Calculated properties

| crystal | symmetry | system | method | remark | result |
|---|---|---|---|---|---|
| dissociative electron ionisation of isolated HfCl2(OH)2 (products: HfCl2(OH), OH⁺, 2 e⁻) | - | - | r2SCAN-D4//ωB97X-D3(BJ) | not checked against measurements | thermochemical threshold energy at 0 K 18.61 eV |
| adsorbate-free Si(001)-(2x1) | - | band of the umbrella of SiH3 bonded to Sn (one mode per cell) at the reacting site after the step SiH4(g) → SiH3* + H* (at the two atoms of one dimer (bare Si and bare Sn)), 2.4 nm² cell | r2SCAN+rVV10 | not checked against measurements; this method's intensities are noisy on Si and Ge, and weak ones by twofold or more; the product may have lower forms | infrared intensity (per cell, field normal to the surface) 150 km/mol |
| SiHCl3* → SiHCl2* + Cl* on Mo(321) | - | - | harmonic transition-state theory on r2SCAN+rVV10//rev-vdW-DF2 | the same calculation in rev-vdW-DF2 missed its lab check on barriers; it probably has a faster way to split; the saddle is mainly another motion than the bond's breaking; further bonds break past the saddle | log10 of the forward rate constant in s⁻¹ (200 °C) 10.0; log10 of the forward rate constant in s⁻¹ (300 °C) 10.5; log10 of the forward rate constant in s⁻¹ (400 °C) 10.8; log10 of the backward rate constant in s⁻¹ (300 °C, per site at unit coverages) -23.4; log10 of the reaction probability per collision from the gas (300 °C) 0.0 |
| amorphous In-Ga-Zn oxide (In:Ga:Zn = 5:1:3) | - | In atom (with a share of the trapped electrons; neighbours O at 2.09, 2.12 and 2.24 Å; nearest metal In at 2.98 Å; 1.62 Å from the defect) at an O vacancy (charge 0; the missing O was bonded to 2 In, 1 Ga and 1 Zn; nearest metals In at 1.6 Å, In at 2.0 Å, Zn at 2.5 Å, Ga at 2.8 Å and Zn at 3.6 Å) | LAK on r2SCAN geometries | such values missed their lab check, which had only other elements; a learned potential made the glass | quadrupole coupling C_Q of ¹¹⁵In 238 MHz; field-gradient asymmetry η 0.81 |
| missing O atom near the interface of amorphous SiO2 with amorphous InGaZnO4, atomistic model 2 | - | 3.2 Å into the amorphous InGaZnO4 from interface 1, total charge +2, reaction: H in the O vacancy + H on a nearby anion → the vacancy + H2 | HSE | one path at one site in one model; may include a change elsewhere in the stack; not checked against measurements | forward barrier 1.38 eV |
| SrF2(111) | - | reaction Sr* + F* + Sn(acac)2(g) → Sr(acac)* + SnF(acac)(g) at a top Sr atom (originally bonded to 7 F), 1.29 nm² cell | RPBE//r2SCAN+rVV10 | not checked against measurements | reaction energy of the ligand's uptake 0.63 eV |
| Ir(acac)(CO)2/purge/O3/purge/H2/purge sequence for thermal ALD of Ir on Ir(111) | - | doses: 10 Pa for 2 s then 100 Pa for 10 s then 100 Pa for 10 s, with 5 s purges, acac: acetylacetonate | a mean-field microkinetic model on r2SCAN+rVV10//rev-vdW-DF2 (worse than guessing on published processes) | this model missed its lab check; the model has no sink for the precursor's carbon, so any that stays limits growth; no sign that the precursor is stable | highest temperature of the ALD window (scanned from 50 to 400 °C) 350 °C |
| gas-phase ion-pair formation e⁻ + InMeF(dmp) → InMe(dmp)⁺ + F⁻ + e⁻ | - | dmp: 3-dimethylaminopropyl | PBE0-D3(BJ)//ωB97X-D3(BJ) | not checked against measurements | thermochemical threshold energy at 0 K 6.95 eV |
| a-HfO2 functionalized with OH at 6.7 groups/nm² | - | surface O atom (bonded to Hf, and to Si of the adsorbate; accepting an H bond from O; level with the adsorbate-free surface's top heavy atom) beside the adsorbed product of the step O-H* + SiMe3(NMe2) → O-SiMe3* + HNMe2, coverage 0.84 per nm² | HSE06 ΔSCF on r2SCAN+rVV10 geometries | its lab check passed, but had no case like this; one small patch, and a learned potential made the glass; the product may have lower forms | core-level O 1s binding energy (from the vacuum level of the adsorbate-free surface, calibrated to one measured line) 534.85 eV; core-level O 1s binding-energy shift (relative to the substrate's own line) 0.50 eV |
| an isolated pair of neutral Lu and Os atoms | - | lowest electronic state found, classical scattering by the repulsive part of the potential, by centre-of-mass energy | scalar-relativistic CCSD(T) | not checked against measurements; less sure, as one determinant describes the pair poorly | momentum-transfer cross section (at 100 eV) 4.95 Å²; momentum-transfer cross section (at 300 eV) 3.41 Å² |
| Ru substituting for Ni at the (110) twin boundary in MnP-type NiSi | - | 2.94 solute atoms per nm² | PBEsol + Landauer transport | the same calculation in r2SCAN missed its lab check on pure metals' clean boundaries; may not be converged | specific resistance added to the clean boundary's 0.56 fΩ m²; specific resistance 1.71 fΩ m²; mean electron reflection probability 51.3 %; Landauer conductance per area 0.3003 ×10¹⁵ S/m² |
| methylated a-SiO2 (SiOCH model) with 2.8 Si-CH3 and 1.4 OH per nm² | - | acetic acid adsorbed, 1.45 nm² cell | transition-state theory on optB88-vdW//r2SCAN+rVV10 | not checked against measurements; a lower, reacted state exists; one patch of a glass that a learned potential made; the slab may have a lower form | Arrhenius activation energy of molecular desorption (250 °C) 0.85 eV; log10 of the rate constant of molecular desorption in s⁻¹ (150 °C) 7.0; log10 of the rate constant of molecular desorption in s⁻¹ (250 °C) 8.9; log10 of the rate constant of molecular desorption in s⁻¹ (350 °C) 10.2; log10 of the rate constant of molecular desorption in s⁻¹ (450 °C) 11.1 |
| Sn on B's site beside Cl on N's site in free-standing monolayer h-BN | - | - | r2SCAN+rVV10 | the conduction band edge is a weakly bound state; such values missed their lab check | transition level below conduction band (+1/0) 4.51 eV; transition level below conduction band (0/-1) 2.15 eV |
| AlN(10-10), with one OH on each top Al and one H on each top N | - | reaction O-H* + HfCl4 → O-HfCl3* + HCl (first ligand exchange), 0.93 nm² cell | transition-state theory on RPBE//r2SCAN+rVV10 | r2SCAN+rVV10 missed its lab check on barriers; a lower path may exist | log10 of the rate constant of crossing the barrier in s⁻¹ (from the adsorbed state, 100 °C) 0.4; log10 of the rate constant of crossing the barrier in s⁻¹ (from the adsorbed state, 200 °C) 3.0; log10 of the rate constant of crossing the barrier in s⁻¹ (from the adsorbed state, 300 °C) 4.7; log10 of the rate constant of crossing the barrier in s⁻¹ (from the adsorbed state, 400 °C) 5.9 |
| isolated neutral Cr–Hg diatomic system | - | lowest electronic state found, relative to the separate atoms | scalar-relativistic PBE0 | not checked against measurements | interaction energy (0.7 Å apart) 755.1 eV; interaction energy (0.8 Å apart) 442.2 eV; interaction energy (0.9 Å apart) 270.7 eV; interaction energy (1 Å apart) 171.6 eV; interaction energy (1.1 Å apart) 111.9 eV; interaction energy (1.2 Å apart) 75.18 eV |
| isolated neutral Mn–Rb diatomic system | - | lowest electronic state found, relative to the separate atoms | scalar-relativistic r2SCAN | not checked against measurements | interaction energy (0.6 Å apart) 867.4 eV; interaction energy (0.7 Å apart) 514.1 eV; interaction energy (0.8 Å apart) 307.2 eV; interaction energy (0.9 Å apart) 185.9 eV; interaction energy (1 Å apart) 118.0 eV; interaction energy (1.1 Å apart) 75.81 eV |
| cleavage of free SiHFI2⁺ into SiHI2 and F with the charge retained on the F fragment | - | - | ωB97M-V//ωB97X-D3(BJ) | not checked against measurements | dissociation energy at 0 K 14.24 eV |
| Ru(0001), with a full layer of H in fcc hollows | - | MoO2Cl2 adsorbed, 1.01 nm² cell | transition-state theory on optB88-vdW//r2SCAN+rVV10 | not checked against measurements; another reaction may be faster | Arrhenius activation energy of molecular desorption (250 °C) 0.39 eV; log10 of the rate constant of molecular desorption in s⁻¹ (150 °C) 11.5; log10 of the rate constant of molecular desorption in s⁻¹ (250 °C) 12.4; log10 of the rate constant of molecular desorption in s⁻¹ (350 °C) 13.0 |
| dissociative electron capture by gaseous ZnFCl to give ZnCl + F⁻ | - | - | B2GP-PLYP-D3(BJ)//ωB97X-D3(BJ) | not checked against measurements | thermochemical threshold energy at 0 K 1.76 eV |
| nitrogen substituting for oxygen in amorphous indium zinc oxide with In:Zn = 1:3 | - | at an O site originally bonded to Zn at 1.95 Å, Zn at 1.98 Å, Zn at 2.01 Å, In at 2.22 Å, Fermi level at the conduction band minimum, against ½N2 and ½O2 | r²SCAN | a learned potential made the glass; not checked against measurements, and a related check on crystals missed; a single hole may be bound too weakly; one site in one model | formation energy (charge 0) 4.56 eV |
| CF2C(O)CHC(CF)O* → CC(O)CHC(CF2)O* + F* on Cu(111) | - | - | rev-vdW-DF2 | not checked against measurements | reaction energy (each species adsorbed separately) -0.28 eV |
| cubic Ag (metallic silver) | Fm-3m, No. 225 | Ca on Ag's site at the intrinsic stacking fault on (111) | r2SCAN (VASP) | not checked against measurements | segregation energy (on the site nearest the fault plane, negative if bound) -0.028 eV |
| BaPd2P4 | I4/mmm | r2SCAN structure | HSE06 + Boltzmann transport with a constant mean free path | the same calculation in r2SCAN missed its lab check | apparent carrier density from the size of the mean Hall coefficient at 295 K 0.293 ×10²² cm⁻³; Hall mobility at 295 K per nm of mean free path 5.23 cm²/(V s) |
| near-interface Si dangling bond with three N back-bonds at Si3N4 on both polar faces of GaN | - | 5.1 Å into the amorphous Si3N4 from interface 2, the N face, (000-1), of GaN against Si3N4, total charge 0, reaction: among the atoms of Si-H + NH3, a step that breaks Si-H, Si-H and N-H and forms Si-H, Si-H and H-N | r2SCAN + transition-state theory with a kT/h prefactor | one path at one site in one model; a more direct path may be much lower; not checked against measurements | log10 of the zero-point-corrected forward rate per second (at 125 °C) -9.5; log10 of the zero-point-corrected forward rate per second (at 400 °C) -0.1; log10 of the zero-point-corrected reverse rate per second (at 125 °C) -9.5; log10 of the zero-point-corrected reverse rate per second (at 400 °C) -0.1 |
| amorphous Al2O3 with 7.2 OH per 100 Å² of surface | - | reaction O-[C3H9Si]* + Mo(NtBu)2(NMe2)2 → O-Mo(NtBu)2(NMe2)* + [C3H9Si]NMe2 (Mo(NtBu)2(NMe2)2 = bis(tert-butylimido)bis(dimethylamido)molybdenum) at a full inhibitor layer of (dimethylamino)trimethylsilane (bound by SiMe3(NMe2) + H* → SiC3H9* + C2H7N; 2.7 per nm²), 1.11 nm² cell | optB88-vdW//r2SCAN+rVV10 | not checked against measurements; one patch of a glass that a learned potential made; the slab has a lower form | transition-state energy (relative to the separated reactants) 1.04 eV; reaction energy (from the separated reactants to the adsorbed products) 0.16 eV; reaction energy (from the separated reactants to the separated products) 0.69 eV |
| gaseous CH3Cl | - | name: chloromethane | ωB97M-V//ωB97X-D3(BJ) | not checked against measurements | adiabatic electron affinity (the anion is in loosely held pieces) 0.16 eV; anion vertical detachment energy (the anion is in loosely held pieces) 3.77 eV |
| the gas-phase dissociative ionization e⁻ + CoCp(CO)(PH3) → CoCp(CO)⁺ + PH3 + 2 e⁻ | - | - | PBE0-D3(BJ)//ωB97X-D3(BJ) | not checked against measurements; the double hybrid and the other functionals disagree; a ground state's spin is unsure | thermochemical threshold energy at 0 K 8.09 eV |
| β-Si3N4(0001) with 6.0 NH2 and 6.0 NH per nm² | - | band of the Mo-N stretch of N bonded to Mo and Si (mixed with the twist of NH2 bonded to two Si; one mode per cell) at the reacting site before the step N-MoCl4* + NH3 → N-MoCl3(NH2)* + HCl (earlier: MoCl5 binds at N-H and loses Cl as HCl; one surface proton had also moved), 1.5 nm² cell | GGA-PBEsol | - | mean length of the stretching bonds 1.731 Å |
| amorphous In-Ga oxide (In:Ga = 3:1) | - | Ga atom (with a share of the trapped electrons; neighbours O at 1.86, 1.87 and 1.99 Å; nearest metal In at 2.79 Å; 1.6 Å from the defect) at an O vacancy (charge 0; the missing O was bonded to 3 In and 1 Ga; nearest metals Ga at 1.6 Å, In at 1.9 Å, In at 2.4 Å, In at 2.5 Å and In at 3.7 Å) | r2SCAN ΔSCF | not checked against measurements; a learned potential made the glass | core-level Ga 2p binding-energy shift (relative to its element's mean in the defect-free film) -0.14 eV |
| the gas-phase dissociative electron attachment e⁻ + NbH5 → NbH4⁻ + H | - | - | CCSD(T)//ωB97X-D3(BJ) | not checked against measurements | thermochemical threshold energy at 0 K 0.66 eV |
| bare TiN(100) | - | reaction Si2H6 → SiH3* + SiH3* (dissociative adsorption), 1.16 nm² cell | transition-state theory on r2SCAN+rVV10 | this method missed its lab check on barriers | log10 of the rate constant of crossing the barrier in s⁻¹ (from the adsorbed state, 100 °C) 8.6; log10 of the rate constant of crossing the barrier in s⁻¹ (from the adsorbed state, 200 °C) 9.4; log10 of the rate constant of crossing the barrier in s⁻¹ (from the adsorbed state, 300 °C) 10.0; log10 of the rate constant of crossing the barrier in s⁻¹ (from the adsorbed state, 400 °C) 10.4 |
| Si–H bond-breaking reaction between the F⁻ anion and Si(OH)3-H with water as solvent | - | 3 further explicit waters, etchant at 1 mol/L, associative path | DLPNO-CCSD(T)/CBS//B3LYP-D4 plus ωB97M-V/SMD solvation | this method missed its lab check | Gibbs energy barrier at 25 °C (largest rise from the reactants or any minimum reached first) 80.9 kJ/mol; log10 of the Eyring rate per bond in s⁻¹ (25 °C, 1 mol/L of etchant) -1.4 |